Calculated properties

Crystal & Symmetry & System & Method & Result & expt. \\
\hline
ZrTe2 & P-3m1 & - & vdW-DF-cx & area-normalized exfoliation energy 28.2 meV Å⁻² & - \\
CuAu-I ordered InGaAs2 & P-4m2 & - & HSE06 & theoretical minimum direct energy gap 0.63 eV & Ga0.5In0.5As (alloy, F-43m): band gap = 0.75 eV \\
Ti2Zn2Al & P4/m & - & r²SCAN & G-modulus 59 GPa; elastic modulus (E) 151 GPa & - \\
yttrium dialuminide & I4$_{1}$/amd & (105)-oriented surface & r²SCAN & surface energy 1.26 J m-2 & - \\
majindeite (Mg$_{2}$Mo$_{3}$O$_{8}$) & - & - & r2SCAN+U & volume increase of the Li-filled structure relative to the unfilled host 11.2 %; mean lithium intercalation potential 2.50 V; energy of the Li-filled structure relative to competing phases 35 meV atom⁻¹; lithium atoms accommodated per host formula unit 1; average binding energy of interstitial Li 2.50 eV & - \\
ZrAl$_{2}$Ge & I4/mmm & (101)-oriented surface & PBEsol & surface energy 1.44 J m-2 & - \\
HfSiO4 & I41/amd & - & r²SCAN & self-trapping energy of the hole polaron 0.363 eV; ε$_{STH}$ − ε$_{VBM}$ 1.36 eV & - \\
LiCa$_{4}$B$_{3}$N$_{6}$ & Im$\bar{3}$m & - & HSE06 & theoretical minimum direct energy gap 4.20 eV & - \\